DFT results

We ran HSE06 hybrid DFT on In2AlP3 in P-3m1 (-1% biaxial strain in the (0001) plane) and found that its density of states within about 0.2 eV of the Fermi energy is 0.394 states/eV per atom.

We ran PET-OMat-S (machine-learned potential) on SnPb5SiC in I-4 and found that its average volume per atom is 32.4 Å³ per atom.

When Li3SbS4 in P-43m ((001) in-plane biaxial strain of +1%, no out-of-plane cell relaxation) is calculated with r2SCAN+SOC, the strain-induced change in total energy is 0.914 meV/atom and the mean in-plane normal stress in the tension-positive convention is 0.663 GPa.

We ran HSE06 hybrid DFT on ZrAgAu in I4mm (remark: without LO-TO splitting) and found that its maximum zone-center phonon frequency (no LO-TO splitting) is 195 1/cm.

When YZrTi2P2 in I4mm is calculated with DFT (PBEsol), the average volume per atom is 17.1 Å³ per atom.

When TiMoCN in P4mm (keeping the TiNbCN lattice) is calculated with HSEsol+SOC, the theoretical band gap is 0.00 eV.

We ran GW (G₀W₀@HSE06) on NaAuICl in R3m and found that its theoretical lowest direct band-gap energy E_dir is 5.470 eV.

We ran PBEsol0 on ZrTi2Pt3Si3 in P3m1 (-1% biaxial strain parallel to (0001)) and found that its theoretical lowest direct band-gap energy E_dir is 2.899 eV.

When rock-salt ScSe in Fm-3m (+2% biaxial strain in the (001) plane, other dimensions held) is calculated with GW (G₀W₀@PBEsol), the density of states within about 0.2 eV of the Fermi energy is 0.607 states/eV per atom and the mean magnitude of the group velocity on the Fermi surface is 6.738 10⁵ m/s.

We ran PET-MAD-S 1.6 (machine-learned potential) on La2CF2 in P-3m1 and found that its average volume per atom is 18.1 Å³ per atom.

We ran evGW0@r2SCAN on B2NP in P-4m2 (-3% biaxial strain parallel to (110)) and found that its theoretical lowest direct band-gap energy E_dir is 2.133 eV.

We ran optB86b-vdW on Mn3FeNi2 in P4/mmm and found that its density of states within about 0.4 eV of the Fermi energy is 1.041 states/eV per atom, its spin polarization ratio near the Fermi energy is 11.64 % and its maximum local spin moment is 3.358 Bohr magnetons.

When Mg2Ag3Sn in C2/m is calculated with BEEF-vdW (remark: doubtful: the cells may differ in a second way, such as a distortion that only some of them made, so their differences needn't come from the stated change), the density of states within about 0.4 eV of the Fermi energy is 0.275 states/eV per atom.

When Al4P2AsSb in P-4m2 is calculated with GFN1-xTB (tight binding) (remark: without LO-TO splitting), the maximum zone-center phonon frequency (no LO-TO splitting) is 423 1/cm.

When CaAcGaO4 in I4mm is calculated with MACE-MPA-0 (machine-learned potential), the frequency of the lowest Γ-point optical mode (negative values denote imaginary frequencies) is 88.06 1/cm.

We ran HSE06 hybrid DFT on BaZnAsH in P4/nmm and found that its theoretical lowest direct band-gap energy E_dir is 0.959 eV, its orientationally averaged effective hole mass (harmonic average) is 0.678 m0, its shear modulus (VRH average) is 28.43 GPa, its Hill-averaged Young's modulus is 70.25 GPa, its elastic stiffness coefficient c11 is 101.6 GPa and its elastic stiffness coefficient c12 is 18.04 GPa.